Simulation summary

Task: estimate the r2SCAN+rVV10 result for the (021) Nb₂PS₁₀ surface [P2₁2₁2] (P-terminated, with S, S and 8 S beneath).
Answer: surface energy per unit area 0.3 J m⁻²

Q: What does r2SCAN give for the (111̄) CuAlTeS surface [Cc] (Cu-terminated, with S beneath and, on the other side, Te-terminated, with Al, Te and Al beneath)?
A: The average surface energy is 0.46 J m⁻² and the tensile surface stress averaged over both faces and all in-plane directions is 0.0 N/m.

Q: What does HSE06 give for the (210) Cs₃NiF₇ surface [P4/mbm] (Cs-terminated, with CsF (out of CsNiF), F and 2 F beneath, from the bulk band edges)?
A: The electron affinity is 4.2 eV.

Task: estimate the r2SCAN result for the (110) TaW surface [Cmmm] (W-terminated, with Ta beneath).
Answer: electron work function 4.3 eV

Task: estimate the r2SCAN+rVV10 with HSE06 band edges result for an O monovacancy (VO) in anti-CdCl2-type Cs₂O (remark: further charges may be stable).
Answer: (2+/1+) level relative to the valence band maximum 1.21 eV and (2+/1+) level's depth below the conduction band minimum 1.06 eV

Q: What does r2SCAN with HSE06 band edges give for Mg on the Ca site (MgCa) in orthorhombic Ca₂Sn (site 4c at 0.16 0.25 0.57, in the growth that favours it most)?
A: The E_form (EF at midgap) is 0.18 eV.

Task: estimate the r2SCAN result for the (110) L12 NbZn₃ surface (NbZn-terminated, with 2 Zn beneath and, on the other side, terminated by 2 Zn, with NbZn beneath).
Answer: average surface energy 2.27 J m⁻² and tensile surface stress averaged over both faces and all in-plane directions 0.9 N/m

Q: What does DD-RSH-CAM give for an Ag monovacancy (VAg) in Rb₂AgAs₃Se₆ [P2₁/c] (remark: further charges may be stable)?
A: The acceptor ionization energy (0/1-) is 0.82 eV and the (0/1-) level's depth below the conduction band minimum is 1.81 eV.

Q: What does r2SCAN give for the (010) surface of La2Rh2Ga [Cmce] (ending in La over Rh)?
A: The half the trace of the surface stress tensor (tensile positive) is 1.2 N/m.

Q: What does r2SCAN+rVV10 give for the (001) Sr₂Sb surface [I4/mmm] (Sr-terminated, with Sb beneath)?
A: The half the trace of the surface stress tensor (tensile positive) is 0.8 N/m.

Q: What does r2SCAN with HSE06 band edges give for interstitial Cu in Si5O(PO4)6 [R-3]?
A: The number of unpaired electrons per defect of charge +2 is 1, the number of unpaired electrons per defect of charge +1 is 0.00 and the number of unpaired electrons per defect of charge -1 is 0.00.

Q: What does HSE06 give for the (100) ZrNF surface [P2₁/c] (F-terminated, with Zr beneath, from the bulk band edges)?
A: The electron affinity is 3.0 eV.

Task: estimate the r2SCAN with HSE06 band edges result for interstitial vanadium in ScVO₂(SeO₃)₂ [P2₁/c] (in the growth that favours it most).
Answer: E_form (EF at midgap) 3.68 eV

Task: estimate the r2SCAN result for an isolated Pd solute atom in ordered Sn₀.₂₅Ge₀.₇₅ [P4̄m2] (remark: it replaces Ge; with a chemical potential of 0.0 eV for the replaced atom).
Answer: ΔH_sol (elemental solute reference) 0.30 eV

Q: What does r2SCAN with HSE06 band edges give for Nb on the W site (NbW) in β-WO₃ [Pbcn]?
A: The number of unpaired electrons per defect of charge +2 is 1, the number of unpaired electrons per defect of charge +1 is 0.00 and the number of unpaired electrons per defect of charge -1 is 0.00.

Q: What does r2SCAN give for the (010) CuSnF₆ surface [P1̄] (F-terminated, with 2 F beneath)?
A: The local magnetic moment of the topmost Cu atoms is 0.79 μ_B.

Q: What does r2SCAN with HSE06 band edges give for Co on the In site (CoIn) in Ca₃In₂Si₃O₁₂ garnet (in the growth that favours it most) (remark: further charges may be stable)?
A: The formation energy at the VBM for charge state +1 is -0.63 eV, the formation energy at the VBM for charge state 0 is 0.71 eV, the formation energy at the VBM for charge state -1 is 3.58 eV and the formation energy at the VBM for charge state -2 is 9.39 eV.

Q: What does r2SCAN+rVV10 give for the (0001) trigonal Ge₄Sb₂Te₇ surface (Te-terminated, with Sb beneath, from the bulk band edges)?
A: The electron affinity is 4.1 eV.

Task: estimate the r2SCAN+rVV10 result for the (011̄2) Ga₇Te₁₀ surface [R32] (terminated by 2 Te, with 2 Ga beneath, from the bulk band edges).
Answer: electron affinity 4.1 eV

Task: estimate the r2SCAN+rVV10 with HSE06 band edges result for F on S's site in Ba3Sb2S7 [C2/c] (site 8f at 0.25 0.1 0.63, in the growth that favours it most) (remark: further charges may be stable).
Answer: E_form (EF at midgap) 1.11 eV

Task: estimate the r2SCAN result for Ruᵢ migration in hexagonal BN (+2 charge state).
Answer: migration barrier within the (0 0 1) plane 2.61 eV

Task: estimate the DD-RSH-CAM result for an O monovacancy (VO) in Hg(NO₃)(OH) [P2₁/c] (site 4e at 0.44 0.2 0.5) (remark: further charges may be stable).
Answer: (2+/1+) level relative to the valence band maximum 1.31 eV, (2+/1+) level's depth below the conduction band minimum 4.55 eV, (1+/0) level relative to the valence band maximum 2.63 eV and donor ionization energy (1+/0) 3.23 eV

Q: What does r2SCAN give for a neutral Sn monovacancy (VSn) in TiSn₃O₈ [Immm] (site 2b at 0 0.5 0.5, Sn-rich)?
A: The defect formation energy is 11.1 eV.

Task: estimate the r2SCAN with HSE06 band edges result for Mg on Ga's site in Zn3InGaO6 [R3m] (in the growth that favours it most) (remark: further charges may be stable).
Answer: formation energy at the VBM for charge state +1 1.97 eV, formation energy at the VBM for charge state 0 1.37 eV and formation energy at the VBM for charge state -1 1.89 eV